DFT results

According to r2SCAN, Li2ZrF6 (P42/mnm) has a ρ_calc of 3.51 g/cm3, an energy above the convex hull of competing phases of 27 meV atom⁻¹ and a cohesive energy Ec of 5.23 eV atom⁻¹.